First-principles data

At the HSE06 level, an isolated sheet of monoclinic Mo2WS6 (#8) (1 ML) shows an ionization potential of 6.24 eV.